Ta2SrS5O (Cm, #8) (-1% uniaxial strain along [001]) was studied in r2SCAN+rVV10, where its strain energy per atom equals 0.221 meV per atom and its stress along the uniaxial loading direction (positive for tension) equals -0.310 GPa. Within r2SCAN+rVV10, TeO2 (Fdd2, #43) (+2% biaxial strain in the (001) plane) is found to have a strain energy per atom of 4.252 meV per atom and a half-trace of the in-plane stress tensor (compression negative) of 2.376 GPa. Within DFT-LDA, InTe (R3m) (-1.5% biaxial strain in the (0001) plane) is found to have a strain energy per atom of 3.266 meV per atom and a half-trace of the in-plane stress tensor (compression negative) of -1.050 GPa. Al4PAs3 (R3m, #160) (-1% biaxial strain in the (0001) plane) was studied in PET-OMAD-S (machine-learned potential), where its strain energy per atom equals 2.178 meV per atom and its half-trace of the in-plane stress tensor (compression negative) equals -1.588 GPa.